DFT results

La12V6Sn (R-3) was studied in DFT (r2SCAN), where its ρ_calc equals 6.03 g/cm³, its cohesion energy equals 4.01 eV/atom and its DOS at EF equals 0.58 per eV per atom.

Within DFT (r2SCAN), CoInSn2 (C2/m) is found to have a ρ_calc of 7.99 g/cm³, an energy relative to competing phases of 40 meV atom⁻¹, a cohesion energy of 3.38 eV/atom and a DOS at EF of 0.32 per eV per atom.

KBa2RuNb2O9 (No. 194) was studied in DFT (r2SCAN), where its magnetic moment equals 0.00 μB per atom.

The (0 0 1) face of TaNb7Mn16Sn8 intermetallic (No. 25) was studied in DFT (r2SCAN), where its surface energy per unit area equals 1.31 J m⁻².

Within DFT (r2SCAN), Ge3WN4 (No. 2) is found to have a magnetic moment of 0.00 μB per atom.

chromium hafnium titanium oxide (CrHfTiO7) (No. 13) was studied in PET-MAD, harmonic, on a structure that the potential relaxed and DFT didn't, where its minimum optical mode frequency at Γ from a machine-learning force field (MLFF, imaginary modes negative) equals 38 cm^-1, its highest Γ-point phonon frequency without LO-TO splitting (machine-learning potential) equals 952 cm^-1, its lowest phonon frequency at cell-doubling wavevectors from a machine-learning potential (negative if imaginary) equals -40 cm^-1, its most negative phonon frequency (MLIP, 0 if no imaginary modes) equals -40 cm^-1 and its upper limit of the phonon spectrum predicted by an ML potential equals 998 cm^-1.

Within DFT (r2SCAN), Mg6CoFe17O31N (No. 1) is found to have a ρ_calc of 4.64 g/cm³, an energy relative to competing phases of 63 meV atom⁻¹ and a cohesion energy of 5.19 eV/atom.

radium lanthanum vanadium oxide (RaLaV2O6) (No. 129) was studied in r2SCAN+U, where its average volume per atom equals 12.5 Å³/atom.

Within hybrid DFT (HSE06), Cs7KTl4Mn4Br12Cl12 (No. 5) is found to have a calculated energy band gap of 0.91 eV.

Within a search for other structures (r2SCAN, from learned potentials' guesses), sodium iron sulfide (NaFeS2) (No. 122) is found to have an energy difference E(lowest other structure found) − E(crystal) of -7 meV atom⁻¹.

Within DFT (r2SCAN), InAlSi2S6 (R3) is found to have a formation energy of -0.81 eV/atom.

Within DFT (r2SCAN), Sr7Ga20O34Cl6 (No. 148) is found to have a formation energy of -2.31 eV/atom.

Within DFT (r2SCAN), NaZnBi6 intermetallic (No. 160) is found to have a ρ_calc of 8.39 g/cm³, an energy relative to competing phases of 25 meV atom⁻¹, a cohesion energy of 2.11 eV/atom and a DOS at EF of 0.10 per eV per atom.

LaYIn2 intermetallic (No. 225) was studied in DFT (r2SCAN), where its formation energy equals -0.62 eV/atom.

Within r2SCAN+U+rVV10, chromium vanadium fluoride (CrVF8) (No. 3) is found to have an average volume per atom of 13.1 Å³/atom.

Cu2NiSiS4 (Fmm2) was studied in DFT (r2SCAN), where its average volume per atom equals 17.4 Å³/atom.